Calculations on a neutral interstitial H atom in Bi2Pb2S3Po2 (space group P-3m1) (36-atom cell) with DSH (remark: doubtful: the cell's symmetry or starting geometry may have kept it from a lower structure) yield a theoretical widest gap in the density of states around E_F of 0.319 eV, a theoretical gap between the highest occupied and lowest unoccupied levels of 0.319 eV, a net spin magnetic moment per cell of 1 μ_B and a maximum atom-resolved spin moment of 0.590 μ_B.
Calculations on In substituting for Si in Zn2Si2PAs3 (space group C2) (1 in 12) with vdW-DF2 yield a theoretical widest gap in the density of states around E_F of 1.166 eV and a theoretical gap between the highest occupied and lowest unoccupied levels of 0.000 eV.
With HSE06 hybrid DFT, we obtain for a neutral Sr self-interstitial in MnSrCs2Br6 (space group P-3m1) (30-atom cell) (remark: doubtful: the moment doesn't fit the electron count, so bands are partly filled on this k-mesh) a theoretical widest gap in the density of states around E_F of 1.969 eV, a theoretical gap between the highest occupied and lowest unoccupied levels of 0.000 eV, a net spin magnetic moment per cell of 13.25 μ_B and a maximum atom-resolved spin moment of 4.489 μ_B.
Calculations on Al substituting for B in a sheet of BSe (1 in 32) with HSE03 yield a theoretical widest gap in the density of states around E_F of 3.195 eV and a theoretical gap between the highest occupied and lowest unoccupied levels of 3.195 eV.
Calculations on a neutral O vacancy (2-fold site) in Sn2MgO3 (space group Pmmn) (24-atom cell) with rVV10 (remark: doubtful: the moment doesn't fit the electron count, so bands are partly filled on this k-mesh) yield a theoretical widest gap in the density of states around E_F of 0.755 eV and a theoretical gap between the highest occupied and lowest unoccupied levels of 0.000 eV.
With HSE06 hybrid DFT, we obtain for Te at the Sb position (site 1 of 4) in Al6NAsSb4 (space group C2) (12.5% Te) a theoretical widest gap in the density of states around E_F of 0.276 eV and a theoretical gap between the highest occupied and lowest unoccupied levels of 0.000 eV.
Calculations on Al at the Ga position in Ga2S2Te (space group I4_1md) (1 in 12) with HSE06 hybrid DFT yield a theoretical widest gap in the density of states around E_F of 3.043 eV and a theoretical gap between the highest occupied and lowest unoccupied levels of 3.043 eV.
With HSE06 hybrid DFT, we obtain for hexagonal-diamond Ge (space group P6_3/mmc) a theoretical widest gap in the density of states around E_F of 0.359 eV and a theoretical gap between the highest occupied and lowest unoccupied levels of 0.359 eV.